Relaxed structures from a DFT study of Si substituting for Al at the coincidence interface of RuAl(110) with Ta-terminated WC-type TaN(0001)

They can include metastable forms and reference structures, such as a clean host or a free molecule. Learned potentials proposed many of the starting structures, and made any amorphous part.

A slab (Al71N60Ru72SiTa80), relaxed in r2SCAN with the first 64 atoms held:
284
Lattice="5.9655 8.4365 0 -11.931 8.4365 0 0 0 34.61" pbc="T T F"
N -7.121 5.087 13.635
N -4.138 9.305 13.635
N 0.288 2.91 13.717
N -2.124 4.574 13.695
N 0.577 5.854 13.723
N -4.454 6.329 13.667
N -9.497 6.762 13.686
N 3.271 7.128 13.717
N -1.829 7.568 13.686
N -6.803 8.029 13.68
N 0.858 8.792 13.695
N -9.223 9.69 13.701
N 3.56 10.072 13.723
N -1.472 10.547 13.667
N -6.514 10.981 13.686
N 1.154 11.786 13.686
N -3.82 12.247 13.68
N -8.938 12.615 13.714
N -6.24 13.908 13.701
N -5.955 16.833 13.714
Ta -5.48 4.962 15.148
Ta -7.744 6.663 15.117
Ta -5.074 7.925 15.134
Ta -2.498 9.18 15.148
Ta -4.761 10.881 15.117
Ta -2.091 12.143 15.134
Ta -0.699 1.495 15.214
Ta -3.192 3.158 15.166
Ta -0.463 4.375 15.161
Ta 2.284 5.713 15.214
Ta -2.798 6.119 15.161
Ta -0.21 7.376 15.166
Ta -10.173 8.265 15.16
Ta 2.52 8.593 15.161
Ta -7.499 9.578 15.185
Ta 0.185 10.337 15.161
Ta -9.926 11.238 15.174
Ta -7.19 12.484 15.16
Ta -4.517 13.796 15.185
Ta -6.944 15.456 15.174
Ru -2.602 7.623 17.318
Ru 0.381 11.841 17.318
Ru 0.407 3.446 17.375
Ru -8.766 7.546 17.354
Ru -5.931 7.513 17.41
Ru 3.39 7.664 17.375
Ru -2.948 11.731 17.41
Ru -5.783 11.764 17.354
Ru -8.652 11.877 17.371
Ru -5.669 16.095 17.371
Ru -2.416 3.528 17.461
Ru 0.566 7.746 17.461
Al -7.264 5.331 17.554
Al -4.137 5.532 17.618
Al -1.043 5.674 17.604
Al -4.282 9.549 17.554
Al -10.13 9.738 17.606
Al -1.155 9.75 17.618
Al 1.939 9.892 17.604
Al -7.148 13.956 17.606
Al -1.139 1.342 17.839
Al 1.844 5.56 17.839
Al -7.227 9.692 17.823
Al -4.244 13.91 17.823
Si -5.99 16.813 4.603
Ta -0.707 1.544 6.5
Ta -3.082 3.232 6.521
Ta -0.407 4.489 6.524
Ta -5.456 4.904 6.499
Ta 2.27 5.708 6.527
Ta -2.773 6.177 6.511
Ta -7.822 6.593 6.509
Ta -0.081 7.438 6.515
Ta -5.148 7.862 6.503
Ta -10.21 8.271 6.493
Ta 2.607 8.69 6.509
Ta -2.468 9.129 6.502
Ta -7.531 9.536 6.514
Ta 0.221 10.379 6.506
Ta -4.857 10.825 6.503
Ta -9.955 11.204 6.517
Ta -2.184 12.086 6.498
Ta -7.278 12.465 6.52
Ta -4.576 13.778 6.497
Ta -6.986 15.404 6.505
N 0.303 2.938 7.997
N -2.084 4.622 7.988
N 0.599 5.878 7.993
N -4.46 6.314 7.973
N 3.27 7.138 7.997
N -1.777 7.577 7.975
N -6.842 8.002 7.976
N 0.909 8.833 7.975
N -4.16 9.271 7.967
N -9.231 9.688 7.99
N 3.572 10.1 7.994
N -1.478 10.531 7.967
N -6.554 10.95 7.981
N 1.203 11.791 7.978
N -3.87 12.227 7.963
N -8.954 12.619 7.988
N -1.18 13.485 7.97
N -6.26 13.885 7.99
N -3.565 15.16 7.982
N -5.963 16.849 7.965
Ta -0.693 1.523 9.392
Ta -3.076 3.211 9.394
Ta -0.394 4.475 9.401
Ta -5.455 4.907 9.375
Ta 2.289 5.74 9.403
Ta -2.773 6.17 9.384
Ta -7.84 6.599 9.378
Ta -0.091 7.43 9.391
Ta -5.153 7.865 9.375
Ta -10.232 8.279 9.383
Ta 2.59 8.691 9.393
Ta -2.471 9.128 9.374
Ta -7.543 9.55 9.388
Ta 0.209 10.386 9.381
Ta -4.857 10.819 9.375
Ta -9.938 11.226 9.398
Ta -2.173 12.083 9.371
Ta -7.251 12.497 9.393
Ta -4.563 13.768 9.381
Ta -6.956 15.444 9.39
N 0.297 2.92 10.847
N -2.087 4.611 10.838
N -7.142 5.054 10.813
N 0.599 5.873 10.845
N -4.461 6.314 10.819
N 3.281 7.139 10.846
N -1.783 7.572 10.826
N -6.842 8.014 10.822
N 0.897 8.829 10.834
N -4.158 9.274 10.812
N -9.233 9.685 10.838
N 3.583 10.09 10.843
N -1.478 10.533 10.817
N -6.55 10.956 10.829
N 1.198 11.789 10.826
N -3.861 12.233 10.819
N -8.945 12.633 10.847
N -6.25 13.905 10.837
N -3.569 15.175 10.826
N -5.961 16.852 10.838
Ta -0.701 1.51 12.3
Ta -3.089 3.194 12.278
Ta -0.406 4.462 12.287
Ta -5.453 4.913 12.257
Ta 2.282 5.729 12.303
Ta -2.781 6.159 12.268
Ta -7.831 6.614 12.25
Ta -0.107 7.413 12.278
Ta -5.145 7.877 12.252
Ta -10.228 8.287 12.274
Ta 2.577 8.681 12.285
Ta -2.47 9.132 12.257
Ta -7.533 9.563 12.281
Ta 0.202 10.377 12.267
Ta -4.848 10.833 12.25
Ta -9.939 11.223 12.286
Ta -2.162 12.095 12.25
Ta -7.245 12.505 12.277
Ta -4.551 13.781 12.279
Ta -6.955 15.442 12.283
Al -4.136 3.452 19.61
Ru -5.68 5.508 19.601
Ru -2.64 5.547 19.632
Al -4.176 7.596 19.608
Al -1.155 7.669 19.613
Ru -2.698 9.724 19.601
Ru 0.343 9.764 19.633
Al -1.193 11.814 19.601
Ru 0.362 1.301 19.732
Al -1.112 3.432 19.715
Al 1.817 3.442 19.679
Ru 3.344 5.52 19.732
Ru 0.321 5.558 19.702
Al -10.142 7.586 19.675
Al -7.213 7.599 19.701
Al 1.867 7.65 19.719
Al 4.8 7.66 19.68
Ru -8.7 9.729 19.714
Ru -5.663 9.684 19.662
Ru 3.302 9.775 19.705
Al -7.162 11.805 19.672
Al -4.232 11.816 19.698
Ru -5.716 13.948 19.717
Ru -2.681 13.905 19.663
Al -4.163 5.526 21.731
Al -1.173 9.743 21.726
Ru 0.317 11.854 21.737
Al -1.165 1.314 21.822
Ru -2.67 3.422 21.772
Ru 0.329 3.423 21.805
Al -7.153 5.503 21.761
Al -1.176 5.529 21.788
Al 1.818 5.534 21.818
Ru -8.648 7.611 21.799
Ru -5.659 7.615 21.774
Ru -2.663 7.632 21.753
Ru 0.308 7.638 21.78
Ru 3.309 7.643 21.805
Al -7.163 9.72 21.784
Al -4.161 9.72 21.764
Al 1.799 9.749 21.8
Ru -8.639 11.843 21.798
Ru -5.67 11.827 21.79
Ru -2.675 11.829 21.759
Al -4.171 13.936 21.796
Ru -5.652 16.059 21.798
Al -10.131 9.734 21.857
Al -7.148 13.953 21.861
Ru 0.312 1.305 23.94
Al -4.173 3.411 23.862
Al -1.178 3.415 23.894
Al 1.809 3.411 23.918
Ru -5.664 5.529 23.855
Ru -2.664 5.528 23.867
Ru 0.314 5.526 23.911
Ru 3.288 5.523 23.94
Al -10.125 7.625 23.911
Al -7.13 7.621 23.922
Al -4.157 7.628 23.886
Al -1.199 7.625 23.91
Al 1.797 7.637 23.897
Al 4.792 7.629 23.911
Ru -8.631 9.732 23.925
Ru -5.671 9.72 23.874
Ru -2.649 9.726 23.855
Ru 0.3 9.737 23.888
Ru 3.295 9.746 23.917
Al -7.151 11.846 23.907
Al -4.157 11.837 23.873
Al -1.175 11.848 23.86
Ru -5.645 13.948 23.93
Ru -2.671 13.949 23.895
Al -4.172 5.482 25.855
Al -4.153 9.771 25.852
Al -1.19 1.298 26.033
Ru -2.684 3.409 25.982
Ru 0.302 3.407 26.009
Al -7.148 5.516 25.972
Al -1.182 5.512 25.99
Al 1.789 5.517 26.041
Ru -8.615 7.63 26.007
Ru 0.29 7.626 25.997
Ru 3.285 7.628 25.996
Al -10.116 9.74 26.044
Al -7.14 9.744 26.003
Al -1.177 9.738 25.974
Al 1.786 9.726 26.009
Ru -5.64 11.847 25.99
Ru -2.66 11.843 25.982
Ru 0.302 11.845 25.978
Ru -8.628 11.852 26.017
Al -7.136 13.959 26.035
Al -4.143 13.967 26.022
Ru -5.645 16.068 26.004
Ru -5.6 7.627 26.104
Ru -2.721 7.627 26.101
Al -4.187 3.337 28.042
Ru -5.507 5.579 27.979
Ru -2.865 5.592 27.98
Ru -5.454 9.663 27.985
Ru -2.821 9.669 27.977
Al -4.135 11.92 28.047
Ru 0.287 1.324 28.119
Al 1.8 3.407 28.095
Al -1.256 3.455 28.076
Ru 0.277 5.511 28.115
Ru 3.313 5.493 28.118
Al -7.151 7.649 28.127
Al -1.169 7.607 28.123
Al 1.797 7.596 28.083
Al 4.783 7.626 28.075
Al -10.123 7.658 28.091
Ru -8.602 9.743 28.121
Ru 0.273 9.709 28.097
Ru 3.278 9.722 28.112
Al -7.069 11.8 28.085
Al -1.178 11.843 28.061
Ru -5.639 13.969 28.118
Ru -2.626 13.981 28.102
